DFT results

## LiF in Fm-3m, brittle cleavage parallel to the (111) crystallographic plane, cleavage between adjacent Li and F planes spaced 1.15 Å apart
r2SCAN results
remark: may depend on the slab's thickness
largest site magnetic moment with the two halves moved rigidly far apart: 0.44 μB

## Ni2Si in Pnma, freestanding [001]-oriented nanowire, 0.64 nm in diameter,, 21-atom Ni14Si7 repeat unit
r2SCAN results
remark: magnetic here, unlike the bulk, perhaps spuriously; functionals differ widely on its moments; another spin state competes; another spin state is nearly tied, and may conduct very differently
maximum magnetic moment per atomic site: 0.21 μB
minimum local magnetic moment (negative if antiparallel to the largest): -0.16 μB
Σμ_i over all atoms in the 21-atom cell: 0.24 μB

## OsSi in Pm-3m, free-standing (110) slab, 0.21 nm thick,, 1-atom-thick layer
PBEsol on rescaled r2SCAN geometries results
maximum magnetic moment per atomic site: 0.64 μB
minimum local magnetic moment (negative if antiparallel to the largest): -0.02 μB
Σμ_i over all atoms in the 2-atom cell: 0.62 μB

## ZrN in Fm-3m, free-standing (110) slab, 1.13 nm thick,, number of atomic layers N = 7
RPBE on rescaled r2SCAN geometries results
maximum magnetic moment per atomic site: 0.19 μB
minimum local magnetic moment (negative if antiparallel to the largest): -0.01 μB
Σμ_i over all atoms in the 14-atom cell: 0.38 μB

## Ti in P63/mmc, free-standing (0001) slab, 0.93 nm thick,, number of atomic layers N = 4
PBEsol on rescaled r2SCAN geometries results
remark: the relaxation wasn't fully converged; functionals differ widely on its moments
maximum magnetic moment per atomic site: 0.37 μB
minimum local magnetic moment (negative if antiparallel to the largest): -0.04 μB
Σμ_i over all atoms in the 4-atom cell: 0.66 μB